{"formula": "α-cristobalite SiO2(101) with 4.9 single silanols per nm²", "case": "band of the Hf-O stretch of OH bonded to Hf (mixed with the bend of OH bonded to Hf; the 3rd highest in wavenumber of 3 such; 2 modes per cell) at the reacting site before the step Hf-O-H* + SiH(NMe2)3 → Hf-O-SiH(NMe2)2* + HNMe2 (earlier: HfCl4 binds at O-H and loses Cl as HCl, then H2O replaces the grafted group's Cl with OH, releasing HCl (three times)), 1.6 nm² cell", "xc": "DFT-PBEsol", "remark": "such values missed their lab check in r2SCAN+rVV10", "harmonic wavenumber (intensity-weighted mean) [cm-1]": 532}